{"compound": "intermetallic TiTa2Mo", "space_group": "Fm-3m", "method": "optB88-vdW", "N(E) within ~0.2 eV of E_F [states/eV per atom]": 1.506, "⟨v_F⟩ [10⁵ m/s]": 4.434}